Computed values

At the optB88-vdW on rev-vdW-DF2 geometries level, an ordered monolayer of the phosphonic acid C10H6F17O3P (R-PO(OH)2 → RPO3H* + ½ H2, R = 1H,1H,2H,2H-perfluorodecyl) on bare (111)-oriented silver surface (1-molecule cell, 3.47 molecules/nm²) (remark: this kind of calculation missed its lab check; such changes were mostly too negative; noisy by about 0.05 eV) shows a change in work function after coating (Δφ) of 1.22 eV.

At the r2SCAN on r2SCAN+rVV10 geometries level, 2H-WS2 (P63/mmc) with a substitutional As_S density of 7.7×10²⁰ cm⁻³ (2.08% of the S sublattice) (layered bulk, neutral dopants in a periodic supercell, undoped r2SCAN+rVV10 lattice parameters, without SOC) (remark: not checked against measurements) shows a hole–dopant coupling strength (RMS matrix element × cell volume, Δk = 0.66 Å⁻¹, 0.67 eV from the VBM) of 44 eV Å³.